Simulation summary

r²SCAN predicts that CuIn (space group #191) has a ΔE_f of -0.06 eV atom⁻¹.
r²SCAN predicts that Ba₂CuNiN₂ (space group #11) has a total magnetic moment per atom of 0.00 μ_B/atom.
r²SCAN gives TiRe₄OsN₂ (space group #164) an atomic volume of 12.1 Å³/atom.
a learned potential, on slabs that it relaxed and DFT didn't predicts that Sc2Rh5B2Te (space group P4/mbm) has an area-weighted surface energy of the Wulff shape (MLIP-relaxed slabs, no DFT relaxation) of 1.85 J/m², a Wulff area fraction of the main facet family from slabs relaxed with a machine-learning potential but not with DFT of 27 %, a flatness of the Wulff polyhedron based on surface slabs relaxed only with a machine-learned force field of 1.04, an elongation of the Wulff polyhedron based on surface slabs relaxed by a machine-learned force field instead of DFT of 1 and a sphericity Ψ of the Wulff construction from slabs optimized with a machine-learned interatomic potential and not with DFT of 0.96.
PBEsol gives Si: the Si(001) surface with 2 Cl and 1 Si added, structure c7a43a a total energy change from the initial state of 0.43 eV.
r2SCAN+rVV10 gives CsYBe4N4 (space group P4/nbm) an atomic volume of 12.9 Å³/atom.
GGA-PBEsol predicts that ZrPd (space group #129) has a total magnetic moment per atom of 0.00 μ_B/atom.
r2SCAN+rVV10 predicts that a (001)-oriented BaPb(OH)₄ surface (space group #3) has a surface energy per unit area of 0.18 J/m².
GGA-PBE predicts that the (101) surface of Ir2ZnB2 (space group I4/mmm) has a workfunction of 4.69 eV.
RPBE predicts that a (100)-oriented Sm₃Co₂Ge₄ surface (space group #12) has a DFT (RPBE) adsorption energy for H* of -0.73 eV, a RPBE-calculated adsorption energy E_ads for CH₃ of 0.13 eV and an E_ads(H) − E_ads(CH₃) (RPBE) of -0.85 eV.
ΔSCF with r2SCAN (spin-purified singlet) predicts that hBN with C on B(0,0) B(1,1) N(-1,-1) N(0,0) N(1,1) and O on N(-1,0) at (+1.7, +1.7)% strain has a zero-phonon line of 2.566 eV.
HSE predicts that YBi2O4Cl (space group P4/mmm) has a calculated direct gap E_g^dir of 2.77 eV.